Li4Zn4AsP3 in #215 was studied in PBE, where its density equals 3.881 g/cm³, its mean distance to the nearest neighbour equals 2.505 Å, its lattice constant a equals 5.804 Å, its mean distance from P to its 8 nearest neighbours equals 2.503 Å and its mean distance from As to its 8 nearest neighbours equals 2.545 Å. Within PBEsol, Ca4Li7Al in #10 is found to have a density of 1.277 g/cm³, a mean distance to the nearest neighbour of 3.092 Å, a lattice constant a of 6.067 Å, a lattice constant b of 5.867 Å, a lattice constant c of 8.618 Å and a β of the conventional cell of 91.74 °. Within PBEsol, Ba2PbAs2O8 in #1 is found to have a density of 6.253 g/cm³, a mean distance to the nearest neighbour of 1.908 Å, a lattice constant a of 5.624 Å, a lattice constant b of 5.779 Å, a lattice constant c of 7.665 Å and a mean distance from Pb to its 5 nearest neighbours of 2.524 Å. Within PBEsol, wolframite-type scandium tantalate is found to have a density of 6.917 g/cm³, a mean distance to the nearest neighbour of 1.955 Å, a lattice constant a of 4.804 Å, a lattice constant b of 5.679 Å, a lattice constant c of 5.104 Å and a β of the conventional cell of 91.44 °. Pb4TeSe3 in #221 was studied in PBEsol, where its density equals 8.388 g/cm³, its mean distance to the nearest neighbour equals 3.091 Å, its lattice constant a equals 6.182 Å, its mean distance from Se to its 6 nearest neighbours equals 3.091 Å and its mean distance from Te to its 6 nearest neighbours equals 3.091 Å. Within PBEsol, In10Sb3PAs6 in P1 is found to have a density of 5.560 g/cm³, a mean distance to the nearest neighbour of 2.649 Å, a lattice constant a of 6.219 Å, a lattice constant b of 9.783 Å, a lattice constant c of 9.789 Å and a mean distance from P to its 4 nearest neighbours of 2.584 Å. PtAuSn6Ge2 in #1 was studied in PBEsol, where its density equals 9.170 g/cm³, its mean distance to the nearest neighbour equals 2.724 Å, its lattice constant a equals 6.298 Å, its lattice constant b equals 6.386 Å, its lattice constant c equals 6.446 Å and its mean distance from Sn to its 4 nearest neighbours equals 2.893 Å. Within PBE+D3(BJ), Sn2Mo2Se7S in #6 is found to have a density of 6.278 g/cm³, a mean distance to the nearest neighbour of 2.598 Å, a lattice constant a of 6.243 Å, a lattice constant b of 3.565 Å, a lattice constant c of 12.21 Å and a β of the conventional cell of 99.34 °. SiGeC2 in P-4m2 was studied in PBEsol, where its density equals 4.668 g/cm³, its mean distance to the nearest neighbour equals 1.915 Å, its mean distance from Si to its 4 nearest neighbours equals 1.898 Å and its mean distance from Ge to its 4 nearest neighbours equals 1.966 Å. WNb2MoO10 in #115 was studied in PBEsol, where its density equals 5.316 g/cm³, its mean distance to the nearest neighbour equals 1.810 Å, its lattice constant a equals 7.026 Å, its lattice constant c equals 3.958 Å and its mean distance from Nb to its nearest neighbour equals 1.834 Å. Within PBE, KRbSeBr6 in #119 is found to have a density of 3.627 g/cm³, a mean distance to the nearest neighbour of 2.871 Å, a mean distance from K to its 12 nearest neighbours of 3.810 Å and a mean distance from Rb to its 12 nearest neighbours of 3.810 Å. CsRbPtI6 in #216 was studied in PBEsol, where its density equals 5.522 g/cm³, its mean distance to the nearest neighbour equals 2.968 Å, its lattice constant a equals 11.22 Å, its mean distance from Cs to its 12 nearest neighbours equals 3.969 Å and its mean distance from Rb to its 12 nearest neighbours equals 3.969 Å. Within PBE+D3(BJ), ZrTiTe4 in #12 is found to have a density of 6.700 g/cm³, a mean distance to the nearest neighbour of 2.796 Å, a lattice constant a of 14.49 Å, a lattice constant b of 3.786 Å, a lattice constant c of 6.568 Å and a β of the conventional cell of 116.7 °. Within PBEsol, Ca3CdN2I2 in #35 is found to have a density of 3.841 g/cm³, a mean distance to the nearest neighbour of 2.424 Å, a lattice constant a of 7.880 Å, a lattice constant b of 7.981 Å, a lattice constant c of 7.074 Å and a mean distance from Ca to its 2 nearest neighbours of 2.309 Å. Within PBEsol, Ba2TiMnO6 in #123 (remark: not the ground state) is found to have a density of 6.444 g/cm³, a mean distance to the nearest neighbour of 2.115 Å, a lattice constant a of 5.547 Å, a lattice constant c of 3.965 Å and a mean distance from Ba to its 12 nearest neighbours of 2.784 Å. Zr3SnO8 in #121 was studied in PBE, where its density equals 6.168 g/cm³, its mean distance to the nearest neighbour equals 2.050 Å, its lattice constant a equals 5.128 Å, its lattice constant c equals 10.66 Å, its mean distance from Sn to its 4 nearest neighbours equals 1.998 Å and its mean distance from Zr to its 4 nearest neighbours equals 2.103 Å.